DFT results

crystal	symmetry	theory	result
trigonal Ca3Ag2Ge	P-3m1	r2SCAN	real part of the relative permittivity at 633 nm -5.4; dielectric loss factor ε″ at 633 nm wavelength 11
GaCr5S8	Cm	r2SCAN	300 K effective density of valence-band states N_V 9.4e+19 cm⁻³; E(VB) − E(VB−1) in the spin channel of the valence-band maximum 0.06 eV; energy offset to the valence-band maximum of the other spin channel 0.04 eV
orthorhombic Cs2Mg3SiAs4	C222	r2SCAN+rVV10	bulk modulus divided by modulus of rigidity 1.42; longitudinal wave speed c_L 3.74 km/s; v_t 2.25 km/s; v_m 2.49 km/s; Debye temperature 245 K; κ_L,min 0.50 W m⁻¹ K⁻¹
cubic LaRuGa3	Pm-3m	r2SCAN	unscreened Drude plasma energy 2.62 eV; first (lowest) plasmon energy 13.27 eV; α_s (opaque sample) 54 %; daylight transmission at 10 nm thickness 31 %; average interband contribution to Im(ε) in the 800–2500 nm range 21
monoclinic KFe4(PO4)3	P21/c	r2SCAN+U	ΔH_f -2.21 eV atom⁻¹
orthorhombic Pd2RhS4	Imma	r2SCAN	shortest Pd–S bond length 2.34 Å; shortest Rh–S bond length 2.37 Å
orthorhombic KBeScTe3	Cmcm	r2SCAN+SOC	valence-band spin splitting 0.00 meV; k-linear spin-splitting coefficient of the valence band 0.00 eV Å; conduction-band spin splitting 0.00 meV; conduction-band spin-splitting coefficient α 0.00 eV Å
trigonal Rb3Ho(AsO4)2	P-3m1	r2SCAN	average volume per atom 17.2 Å³/atom